Computed values

CaNi2Si2 (I4/mmm) (averaged over orientations, single crystal with fully diffuse surfaces) was studied in r²SCAN + a Boltzmann size-effect model (remark: not checked against measurements; its bulk resistivity comes from a calculation that missed its lab check), where its resistivity of a 5 nm wide square wire at 295 K equals 31.9 μΩ·cm, its resistivity of a 10 nm wide square wire at 295 K equals 22.2 μΩ·cm, its resistivity of a 20 nm wide square wire at 295 K equals 17.4 μΩ·cm and its resistivity of a 50 nm wide square wire at 295 K equals 14.7 μΩ·cm.